{"compound": "MoNb6Pd", "space_group": "Fmmm", "method": "PBEsol", "atomic volume [Å³ per atom]": 16.9}
{"compound": "As2BaMnNi", "space_group": "I-4m2", "system": "spins 120° spiral", "method": "PBEsol", "net magnetic moment μ [Bohr magnetons per atom]": 0.00}
{"compound": "AlMn6Ni", "space_group": "Pm-3", "method": "LDA", "net magnetic moment μ [Bohr magnetons per atom]": 1.82}
{"compound": "ReSe4Sn", "space_group": "P2/m", "method": "LDA", "density of states within about 0.2 eV of the Fermi energy [states/eV per atom]": 0.797, "electron spin polarization in an energy window around EF [%]": 8.96, "maximum site-projected spin moment [μB]": 0.276}
{"compound": "N3V2W", "space_group": "P3", "system": "+1% biaxial strain in the (0001) plane", "method": "r²SCAN", "strain perpendicular to the (0001) plane [%]": -0.504}
{"compound": "Ba4CrCuF12", "space_group": "C2/m", "method": "HSE06", "calculated energy band gap [eV]": 3.34}
{"compound": "F2FeS6", "space_group": "P-1", "system": "spins ferromagnetic", "method": "LDA", "remark": "doubtful: it includes the strain energy of another functional's geometry", "formation energy from the elements [eV/atom]": -0.78}
{"compound": "AsCaInSe", "space_group": "R3m", "method": "LAK", "remark": "doubtful: it includes the strain energy of another functional's geometry", "formation energy from the elements [eV/atom]": -1.10}